Simulation summary

Within WC, PdPt$_2$Fe$_3$ (P4/mmm, #123) (ferromagnetic alignment) is found to have an electronic DOS in a window of about ±0.4 eV centered on the Fermi energy of 0.728 states/eV per atom, a spin polarisation near the Fermi level of -41.28 % and a maximum local spin moment of 2.944 μB.
Within PBEsol, IrTi$_2$WO$_8$ (Cmm2, #35) (-0.75% uniaxial deformation along [001]) is found to have an electronic DOS in a window of about ±0.4 eV centered on the Fermi energy of 0.186 states/eV per atom, a total energy per atom referenced to zero strain of 0.557 meV atom⁻¹ and an applied uniaxial stress (σ > 0 for tension) of -1.982 GPa.
Within HSE06, AlNb$_2$HfC$_2$ (P6$_3$/mmc, #194) is found to have an electronic DOS in a window of about ±0.4 eV centered on the Fermi energy of 0.236 states/eV per atom.
TaMnNiRh (I-4m2) (on the lattice of TaMnIrRh) was studied in LDA, where its electronic DOS in a window of about ±0.4 eV centered on the Fermi energy equals 0.936 states/eV per atom and its maximum local spin moment equals 2.613 μB.
Cu$_2$SnIn (P$\bar{3}$m1, #164) (50% unlike-species pairs, P$\bar{3}$m1 ordering) was studied in PBEsol, where its electronic DOS in a window of about ±0.4 eV centered on the Fermi energy equals 0.339 states/eV per atom.
Within PBEsol, Zn$_2$Ca$_3$Sr$_3$ (Pmm2, #25) is found to have an electronic DOS in a window of about ±0.4 eV centered on the Fermi energy of 0.971 states/eV per atom and a ΔE vs. Pmma order of -0.187 meV atom⁻¹.
Ni$_2$WTaHf$_2$Si$_6$ (Cm, #8) was studied in r2SCAN (remark: doubtful: the average over energy may be far from the value at the Fermi level itself, and can even change the other way), where its electronic DOS in a window of about ±0.4 eV centered on the Fermi energy equals 0.444 states/eV per atom.
Sc$_6$AsP$_2$Sb$_3$ (C2/m, #12) (-1% (010) biaxial strain) was studied in r2SCAN, where its electronic DOS in a window of about ±0.4 eV centered on the Fermi energy equals 0.192 states/eV per atom, its total energy per atom referenced to zero strain equals 2.359 meV atom⁻¹ and its average in-plane stress (σ$_{xx}$ + σ$_{yy}$)/2 (tensile > 0) equals -1.690 GPa.
Pt$_2$La$_8$Se$_2$TeS$_3$ (C2/m, #12) ((100) in-plane biaxial strain of -2.25%, no out-of-plane cell relaxation) was studied in MVS, where its electronic DOS in a window of about ±0.4 eV centered on the Fermi energy equals 0.575 states/eV per atom.
Sc4AsTeSe3 (P1) (P1 order) was studied in r2SCAN, where its electronic DOS in a window of about ±0.4 eV centered on the Fermi energy equals 0.352 states/eV per atom and its ΔE vs. Cm order equals -6.290 meV atom⁻¹.
Pd$_4$V$_3$Ta (P$\bar{1}$, #2) was studied in r2SCAN, where its electronic DOS in a window of about ±0.4 eV centered on the Fermi energy equals 0.840 states/eV per atom and its ΔE vs. I4mm order equals -7.995 meV atom⁻¹.
PtSnS$_2$Te$_2$ (Imm2, #44) (uniaxial strain ∥ [010]: +2%, transverse dimensions constant) was studied in r2SCAN, where its electronic DOS in a window of about ±0.4 eV centered on the Fermi energy equals 0.185 states/eV per atom, its total energy per atom referenced to zero strain equals 1.892 meV atom⁻¹ and its applied uniaxial stress (σ > 0 for tension) equals 1.154 GPa.
Within r2SCAN, Cr$_2$Sr$_3$N$_8$ (R$\bar{3}$m, #166) (remark: doubtful: the average over energy may be far from the value at the Fermi level itself, and can even change the other way) is found to have an electronic DOS in a window of about ±0.4 eV centered on the Fermi energy of 0.160 states/eV per atom.
Within SCAN, FeTa$_4$P (P4/mcc, #124) (+1.2% (001) biaxial strain) is found to have an electronic DOS in a window of about ±0.4 eV centered on the Fermi energy of 0.779 states/eV per atom.
Within HSE06, Ga$_6$InN$_4$As$_3$ (R3m, #160) is found to have an electronic DOS in a window of about ±0.4 eV centered on the Fermi energy of 0.070 states/eV per atom.
Within PBEsol, InNb$_{15}$ (Pm$\bar{3}$m, #221) is found to have an electronic DOS in a window of about ±0.4 eV centered on the Fermi energy of 1.091 states/eV per atom.
Within SCAN+rVV10, Pb$_3$SnCo$_8$Mn$_4$ (Pm$\bar{3}$m, #221) (+1.6% uniaxial deformation along [001]) is found to have an electronic DOS in a window of about ±0.4 eV centered on the Fermi energy of 0.620 states/eV per atom, a spin polarisation near the Fermi level of -15.85 % and a maximum local spin moment of 3.623 μB.
Within PBEsol, Mn$_2$LaSi$_2$C (P4/mmm, #123) (opposite spins on successive (100) layers) is found to have an electronic DOS in a window of about ±0.4 eV centered on the Fermi energy of 0.727 states/eV per atom, a maximum local spin moment of 0.000 μB and an E − E$_{FM}$ (FM-initialized reference) of 3.11 meV per Mn atom.
C$_{18}$H$_{10}$F$_2$N$_2$Se$_4$ (P$\bar{1}$, #2) was studied in optB88-vdW, where its electronic DOS in a window of about ±0.4 eV centered on the Fermi energy equals 0.094 states/eV per atom.
Within PBEsol, Y2Co6Al3B (P-6m2) is found to have an electronic DOS in a window of about ±0.4 eV centered on the Fermi energy of 0.979 states/eV per atom.
Zn$_2$Hg$_5$Te$_7$ (R$\bar{3}$m, #166) was studied in WC (remark: doubtful), where its electronic DOS in a window of about ±0.4 eV centered on the Fermi energy equals 0.468 states/eV per atom.
PbBiSn$_2$Ag$_{12}$ (I4/mmm, #139) was studied in BEEF-vdW, where its electronic DOS in a window of about ±0.4 eV centered on the Fermi energy equals 0.297 states/eV per atom.
Within HSE12s+SOC, Al$_3$RuNi (Cmcm, #63) is found to have an electronic DOS in a window of about ±0.4 eV centered on the Fermi energy of 0.368 states/eV per atom.
Within r2SCAN, RhIrSrO$_6$ (P$\bar{3}$1m, #162) is found to have an electronic DOS in a window of about ±0.4 eV centered on the Fermi energy of 0.640 states/eV per atom, a spin polarisation near the Fermi level of 7.26 % and a maximum local spin moment of 0.508 μB.
Within HSE06, Pd8SbP2 (C2/m) is found to have an electronic DOS in a window of about ±0.4 eV centered on the Fermi energy of 0.291 states/eV per atom.
Sn$_8$Co$_4$Mg$_4$CaSr$_2$Ba (I4/mmm, #139) (in the BaSr$_2$CaMg$_4$Co$_4$Ga$_8$ lattice) was studied in HSEsol, where its electronic DOS in a window of about ±0.4 eV centered on the Fermi energy equals 0.327 states/eV per atom.
NiPdIn2 (Pmm2) (+1% biaxial strain in the (001) plane) was studied in GAM, where its electronic DOS in a window of about ±0.4 eV centered on the Fermi energy equals 0.452 states/eV per atom, its total energy per atom referenced to zero strain equals 2.059 meV atom⁻¹ and its average in-plane stress (σ$_{xx}$ + σ$_{yy}$)/2 (tensile > 0) equals 2.009 GPa.
Within PBEsol, Zr3Bi2Sb (Cmcm) (-4.5% uniaxial strain along [010]) is found to have an electronic DOS in a window of about ±0.4 eV centered on the Fermi energy of 0.673 states/eV per atom, a total energy per atom referenced to zero strain of 29.29 meV atom⁻¹ and an applied uniaxial stress (σ > 0 for tension) of -9.120 GPa.
Rh$_4$Ti$_4$As$_3$P (Pm, #6) was studied in PBEsol, where its electronic DOS in a window of about ±0.4 eV centered on the Fermi energy equals 0.441 states/eV per atom.
Within MS-PBEl, Pt$_5$Cr (Pm, #6) is found to have an electronic DOS in a window of about ±0.4 eV centered on the Fermi energy of 1.115 states/eV per atom and a maximum local spin moment of 2.847 μB.
Al$_4$NiCo$_5$Ti$_2$ (I4/mmm, #139) (+1% uniaxial deformation along [001]) was studied in BLYP, where its electronic DOS in a window of about ±0.4 eV centered on the Fermi energy equals 0.688 states/eV per atom.
Cu$_3$AsS$_3$Se (Cm, #8) was studied in SCAN, where its electronic DOS in a window of about ±0.4 eV centered on the Fermi energy equals 0.230 states/eV per atom.